Simulation summary

We ran optB88-vdW on Mn2OS (space group P-6m2) (under an applied pressure of 10 GPa) and found that its near-Fermi-level density of states (DOS, window half-width ≈ 0.2 eV) is 0.616 states/eV per atom, its average electron speed at the Fermi level is 2.705 10⁵ m/s, its spin polarization ratio near the Fermi energy is -59.90 % and its highest spin magnetic moment among all atomic sites is 2.176 μB.
We ran GGA-PBEsol on nickeline (nickel monoarsenide) and found that its near-Fermi-level density of states (DOS, window half-width ≈ 0.2 eV) is 0.601 states/eV per atom and its average electron speed at the Fermi level is 5.236 10⁵ m/s.
We ran GGA-PBE on HfRuN2 (space group P-6m2) and found that its near-Fermi-level density of states (DOS, window half-width ≈ 0.2 eV) is 0.715 states/eV per atom and its average electron speed at the Fermi level is 2.676 10⁵ m/s.
When Pd2TiNiGe2 (space group P-6m2) is calculated with GGA-PBEsol, the near-Fermi-level density of states (DOS, window half-width ≈ 0.2 eV) is 0.709 states/eV per atom.
When AgYNF (space group P3m1) is calculated with TPSS, the near-Fermi-level density of states (DOS, window half-width ≈ 0.2 eV) is 0.295 states/eV per atom and the average electron speed at the Fermi level is 2.512 10⁵ m/s.
We ran PBEsol+D3 on ZnGeSn2N4 (space group I-4) (-2.4% biaxial strain in the (001) plane) and found that its near-Fermi-level density of states (DOS, window half-width ≈ 0.2 eV) is 0.226 states/eV per atom.
When manganese(II) selenide (space group Fm-3m) is calculated with LDA (remark: doubtful), the near-Fermi-level density of states (DOS, window half-width ≈ 0.2 eV) is 0.732 states/eV per atom.
When Ti2Nb3Mo3 (space group Pmm2) (+2.4% biaxial (010) strain at constant perpendicular cell length) is calculated with r2SCAN+rVV10, the near-Fermi-level density of states (DOS, window half-width ≈ 0.2 eV) is 1.255 states/eV per atom.
When FeCoNi (space group P3m1) (under biaxial strain of +1.5% in the (0001) plane) is calculated with LDA, the near-Fermi-level density of states (DOS, window half-width ≈ 0.2 eV) is 1.310 states/eV per atom, the average electron speed at the Fermi level is 2.296 10⁵ m/s, the spin polarization ratio near the Fermi energy is -70.89 % and the highest spin magnetic moment among all atomic sites is 2.506 μB.
We ran GGA-PBEsol on rock-salt LaSe (space group Fm-3m) and found that its near-Fermi-level density of states (DOS, window half-width ≈ 0.2 eV) is 0.584 states/eV per atom and its average electron speed at the Fermi level is 7.019 10⁵ m/s.
We ran GGA-PBEsol on YFe5 (space group P6/mmm) and found that its near-Fermi-level density of states (DOS, window half-width ≈ 0.2 eV) is 0.890 states/eV per atom, its spin polarization ratio near the Fermi energy is 4.93 % and its highest spin magnetic moment among all atomic sites is 1.948 μB.
When ZrCd2 (space group I4/mmm) (on the lattice of ZrAg2) is calculated with GGA-PBEsol, the near-Fermi-level density of states (DOS, window half-width ≈ 0.2 eV) is 1.152 states/eV per atom and the average electron speed at the Fermi level is 3.053 10⁵ m/s.
We ran SCAN on platinum monosilicide (space group P2_13) and found that its near-Fermi-level density of states (DOS, window half-width ≈ 0.2 eV) is 0.151 states/eV per atom.
When MoNbAl6 (space group C2/m) (under an applied pressure of 8 GPa) is calculated with LDA, the near-Fermi-level density of states (DOS, window half-width ≈ 0.2 eV) is 0.407 states/eV per atom.
When HgGeO3 (space group R32) (under an applied pressure of 6 GPa) is calculated with GGA-PBEsol (remark: doubtful), the near-Fermi-level density of states (DOS, window half-width ≈ 0.2 eV) is 0.030 states/eV per atom.
We ran GGA-PBE on MgCd2Zn2Se5 (space group C2/m) (remark: doubtful) and found that its near-Fermi-level density of states (DOS, window half-width ≈ 0.2 eV) is 0.115 states/eV per atom.
We ran rev-vdW-DF2 on simple cubic elemental tin (remark: doubtful) and found that its near-Fermi-level density of states (DOS, window half-width ≈ 0.2 eV) is 0.600 states/eV per atom and its average electron speed at the Fermi level is 13.08 10⁵ m/s.
When cubic perovskite BaRuO3 (space group Pm-3m) (-1% uniaxial strain along [111]) is calculated with revPBE (remark: doubtful), the near-Fermi-level density of states (DOS, window half-width ≈ 0.2 eV) is 0.539 states/eV per atom and the highest spin magnetic moment among all atomic sites is 1.045 μB.
We ran WC on Cs2PdAuF6 (space group Fm-3m) and found that its near-Fermi-level density of states (DOS, window half-width ≈ 0.2 eV) is 0.305 states/eV per atom.
We ran LDA on NiCu7 (space group Cmmm) and found that its near-Fermi-level density of states (DOS, window half-width ≈ 0.2 eV) is 0.353 states/eV per atom.
We ran MS2 on TiTaNbC3 (space group I4mm) (-1.6% biaxial strain in the (001) plane) and found that its near-Fermi-level density of states (DOS, window half-width ≈ 0.2 eV) is 0.318 states/eV per atom.
We ran WC on a 2D sheet of SnZrS2Te2 (-0.75% in-plane biaxial strain) and found that its near-Fermi-level density of states (DOS, window half-width ≈ 0.2 eV) is 0.264 states/eV per atom, its strain-induced change in total energy is 1.192 meV/atom and its avg. in-plane σ2D (tension > 0) is -0.560 N/m.
When SrCaAl2O6 (space group P4/mmm) is calculated with LDA, the near-Fermi-level density of states (DOS, window half-width ≈ 0.2 eV) is 0.639 states/eV per atom.
We ran rev-vdW-DF2 on AlB2-type niobium diboride (space group P6/mmm) (uniaxially strained by -2% along [0001]) and found that its near-Fermi-level density of states (DOS, window half-width ≈ 0.2 eV) is 0.317 states/eV per atom and its average electron speed at the Fermi level is 8.484 10⁵ m/s.